Calculated properties

crystal & system & theory & bond length from B to the ligand's alcohol O [Å] & B–O(carboxyl) distance [angstrom] & smallest B–O bond length to a hydroxido ligand [angstrom] & d$_{max}$(B–OH) [angstrom] \\
\hline
[B(C$_4$H$_4$O$_6$)(OH)$_2$]⁻ in aqueous solution & tetrahedral, singlet, ligand bound by 1 alcohol O and 1 carboxyl O, protonated at alcohol O and carboxyl O; ligand, in any protonation state: L-tartrate & B3LYP-D4/C-PCM with no outer waters & 1.502 & 1.545 & 1.422 & 1.453 \\